At the MACE-MPA-0+D3(BJ) (machine-learned potential) level, triclinic TiAgLiK2S4 (space group P1) shows a G_H of 11.78 GPa, a VRH-averaged elastic modulus E of 30.40 GPa, a largest normal-mode wavenumber at the simulation cell's Brillouin-zone center of 476.7 1/cm, a Poisson's ratio (Hill) of 0.291, a longitudinal sound velocity v_l (polycrystalline) of 3.717 km s⁻¹ and a shear sound speed (polycrystalline) of 2.018 km s⁻¹.
At the DFT (PBEsol) level, trigonal In4PAsSb2 (space group P3m1) shows a G_H of 22.10 GPa, a VRH-averaged elastic modulus E of 57.71 GPa, an elastic constant C11 of 79.84 GPa, an elastic constant C12 of 38.05 GPa, an elastic constant C13 of 28.07 GPa and an elastic constant C33 of 98.05 GPa.
At the EAM (force field) level, tetragonal CuAg3 (space group P4/nmm) shows a G_H of 33.23 GPa, a VRH-averaged elastic modulus E of 90.89 GPa, an elastic constant C11 of 167.3 GPa, an elastic constant C12 of 71.90 GPa, an elastic constant C13 of 105.3 GPa and an elastic constant C33 of 131.4 GPa.
At the PET-MAD-S 1.6 (machine-learned potential) level, orthorhombic Mo2W2VNbTa2 (space group Cmcm) shows a G_H of 66.16 GPa, a VRH-averaged elastic modulus E of 176.7 GPa, a largest normal-mode wavenumber at the simulation cell's Brillouin-zone center of 233.8 1/cm, an enthalpy of mixing ΔH_mix from the Cmmm end members TaNbWMo and TaVWMo of 15.11 meV per atom, a Poisson's ratio (Hill) of 0.335 and a longitudinal sound velocity v_l (polycrystalline) of 4.439 km s⁻¹.
At the PET-OMat-S+D3(BJ) (machine-learned potential) level, monoclinic HgCd2Mg2SeTe4 (space group C2) shows a G_H of 12.55 GPa, a VRH-averaged elastic modulus E of 34.16 GPa, a largest normal-mode wavenumber at the simulation cell's Brillouin-zone center of 282.6 1/cm, an enthalpy of mixing ΔH_mix from the I-4 end members Cd4HgSeTe4 and Mg4HgSeTe4 of -0.212 meV per atom, a Poisson's ratio (Hill) of 0.361 and a longitudinal sound velocity v_l (polycrystalline) of 3.260 km s⁻¹.
At the PET-OMat-S (machine-learned potential) level, half-Heusler SnCoTa shows a G_H of 78.94 GPa, a VRH-averaged elastic modulus E of 204.4 GPa, an elastic constant C11 of 302.6 GPa, an elastic constant C12 of 97.60 GPa, an elastic constant C44 of 66.21 GPa and a Poisson's ratio (Hill) of 0.295.
At the MACE-MPA-0 (machine-learned potential) level, monoclinic Sn3In8 (space group C2/m) (remark: doubtful: it relaxed to a cell whose proportions differ from the given one's by over 8%) shows a G_H of 4.24 GPa, a VRH-averaged elastic modulus E of 12.20 GPa, a Poisson's ratio (Hill) of 0.440, a longitudinal sound velocity v_l (polycrystalline) of 2.366 km s⁻¹, a shear sound speed (polycrystalline) of 0.776 km s⁻¹ and an elastic Debye temperature θ_D of 87.28 K.
According to GFN1-xTB (tight binding), tetragonal Ga4AsP2Bi (space group P-42m) has a G_H of 23.93 GPa, a VRH-averaged elastic modulus E of 62.57 GPa, a largest normal-mode wavenumber at the simulation cell's Brillouin-zone center of 254.3 1/cm, an enthalpy of mixing ΔH_mix from the P-43m end members Ga4As3Bi and Ga4P3Bi of -7.414 meV per atom, a Poisson's ratio (Hill) of 0.307 and a longitudinal sound velocity v_l (polycrystalline) of 4.173 km s⁻¹.
At the PET-OMat-S (machine-learned potential) level, orthorhombic Mo2WVSi8 (space group Cmm2) shows a G_H of 152.2 GPa, a VRH-averaged elastic modulus E of 363.3 GPa, a Poisson's ratio (Hill) of 0.194, a longitudinal sound velocity v_l (polycrystalline) of 7.731 km s⁻¹, a shear sound speed (polycrystalline) of 4.765 km s⁻¹ and an elastic Debye temperature θ_D of 658.1 K.
According to r2SCAN meta-GGA, Ga2SeSTe (space group Cc) has a G_H of 21.02 GPa, a VRH-averaged elastic modulus E of 51.03 GPa, an enthalpy of mixing ΔH_mix from the I41md end members Ga2Se2Te and Ga2S2Te of 0.678 meV per atom, a Poisson's ratio (Hill) of 0.214, a longitudinal sound velocity v_l (polycrystalline) of 3.553 km s⁻¹ and a shear sound speed (polycrystalline) of 2.144 km s⁻¹.
At the PET-OMAD-S+D3(BJ) (machine-learned potential) level, ZrSnS4 (space group Pmc21) shows a G_H of 25.17 GPa, a VRH-averaged elastic modulus E of 63.34 GPa and a Poisson's ratio (Hill) of 0.258.
At the MACE-MPA-0 (machine-learned potential) level, hexagonal SnInNi6 (space group P-6m2) shows a G_H of 63.12 GPa, a VRH-averaged elastic modulus E of 167.1 GPa, an elastic constant C11 of 241.0 GPa, an elastic constant C12 of 121.0 GPa, an elastic constant C13 of 106.2 GPa and an elastic constant C33 of 273.8 GPa.